Simulation summary

- melt-quenched amorphous silicon boron phosphorus oxide (Si₀.₆₂B₀.₃₂P₀.₀₆O₁.₈₇): r²SCAN+rVV10 (remark: a learned potential made the glass) density ρ 2.119 g/cc, modulus of elasticity 42.904 GPa, average cation coordination number 3.690, average bond length 1.549 Å, formation energy relative to the pure elements -2.790 eV per atom
- melt-quenched amorphous Se-Si-Te (38 at.% Si and 21 at.% Te, balance Se): r²SCAN+rVV10 (remark: a learned potential made the glass) density ρ 3.624 g/cc, modulus of elasticity 17.110 GPa, mean coordination number 2.760, average bond length 2.373 Å, formation energy relative to the pure elements -0.224 eV per atom
- a-Ti-Ta-Ni (33 at.% Ta and 8 at.% Ni, balance Ti): r²SCAN (remark: a learned potential made the glass) density ρ 9.006 g/cc, mean coordination number 12.382, average bond length 2.900 Å, formation energy relative to the pure elements 0.077 eV per atom
- melt-quenched amorphous Te-Se-Sb-S (24 at.% Se, 22 at.% Sb and 22 at.% S, balance Te): r²SCAN+rVV10 (remark: a learned potential made the glass) density ρ 5.01 g/cc
- melt-quenched amorphous Al₂₀.₃Hf₁₀.₃Si₉.₁O₄₂.₂N₁₈.₁: r²SCAN+rVV10 (remark: a learned potential made the glass) density ρ 5.085 g/cc, modulus of elasticity 160.528 GPa, average cation coordination number 4.705, average bond length 1.907 Å, formation energy relative to the pure elements -2.654 eV per atom
- amorphous Si16Ge13Se71: a learned potential density ρ 3.417 g/cc, atomic density 29.392 atoms/nm³, mean coordination number 2.583
- melt-quenched amorphous tantalum zirconium lanthanum oxide (Ta₀.₅₄Zr₀.₃₉La₀.₀₇O₂.₂₃₅): r²SCAN+rVV10 (remark: a learned potential made the glass) density ρ 6.921 g/cc, modulus of elasticity 107.271 GPa, average cation coordination number 6.109, average bond length 2.082 Å, formation energy relative to the pure elements -3.316 eV per atom
- melt-quenched amorphous Te-Ge-Sb (25 at.% Ge and 9 at.% Sb, balance Te): a learned potential density ρ 5.523 g/cc, atomic density 29.345 atoms/nm³, mean coordination number 2.839
- melt-quenched amorphous Mg₁₇.₃Si₁₅.₆La₁₀.₄O₄₂N₁₄.₇: a learned potential density ρ 3.999 g/cc, atomic density 75.735 atoms/nm³, average cation coordination number 5.018
- amorphous Si59P24Sr17 oxide: r²SCAN+rVV10 (remark: a learned potential made the glass) density ρ 2.705 g/cc, modulus of elasticity 48.054 GPa, average cation coordination number 4.468, average bond length 1.849 Å, formation energy relative to the pure elements -2.876 eV per atom
- melt-quenched amorphous HfSiO₄: r²SCAN+rVV10 (remark: a learned potential made the glass) density ρ 5.45 g/cc
- a-Fe-Ni-B-Co (24 at.% Ni, 12 at.% B and 12 at.% Co, balance Fe): r²SCAN (remark: a learned potential made the glass; some cells are partly ordered) density ρ 7.90 g/cc